Computed values

At the DD-PBE0 on r²SCAN geometries level, an extra Ag atom in fluorosilicate glass (SiOF) with 7% F (charge 0, mean over cells) (remark: not checked against measurements; the glass is a bond-switching model) shows an Em for migration 10 Å away from the lowest-energy site of 1.05 eV.
At the r²SCAN+rVV10 on r²SCAN geometries level, an Co atom inserted into amorphous HfSiO4 (q = 0, mean over supercells) (remark: not checked against measurements; a learned potential made the glass; charge or spin leaves the guest in some cells; an electronic state is unsure) shows an Em for migration 10 Å away from the lowest-energy site of 1.21 eV.
At the HSE06 on r²SCAN geometries level, an interstitial In solute atom in hydrogenated amorphous silicon carbonitride SiCN:H (21% H) (q = +1, mean over supercells) (remark: not checked against measurements; the glass is a bond-switching model; the guest binds to a flaw of the glass in some cells; the glass settles at the lowest site, which raises the barrier; a lower path may be missing) shows an Em for migration 10 Å away from the lowest-energy site of 3.03 eV.
According to r²SCAN, an Cr atom inserted into amorphous InGaZnO4 (q = +3, mean over supercells) (remark: not checked against measurements; a learned potential made the glass) has an Em for migration 10 Å away from the lowest-energy site of 3.31 eV.